Tl2AlF5 [Cmcm] was studied in r2SCAN meta-GGA (remark: has imaginary modes), where its high-frequency edge of the phonon DOS equals 653 cm⁻¹ and its highest zone-centre LO frequency equals 653 cm⁻¹.

Sr2CrO5 [C2/m] was studied in r2SCAN meta-GGA (remark: has imaginary modes; without LO-TO splitting), where its maximum zone-center phonon frequency (no LO-TO splitting) equals 952 cm⁻¹.

Within r2SCAN+U+rVV10, Cs3V2Cl9 [P63/mmc] is found to have a mean on-site interatomic force constant (IFC) for Cs of 29 N/m, a mean on-site interatomic force constant (IFC) for V of 202 N/m and a mean on-site interatomic force constant (IFC) for Cl of 72 N/m.

CaMg2ZnF8 [Cmmm] (temperature: 300 K) was studied in r2SCAN meta-GGA, where its lattice thermal conductivity κL of an individual 100 nm crystallite along the a axis equals 5.3 W/m-K, its lattice thermal conductivity along the b axis within a single 100 nm grain equals 4.0 W/m-K and its phonon thermal conductivity in the c direction inside one 100 nm grain equals 6.2 W/m-K.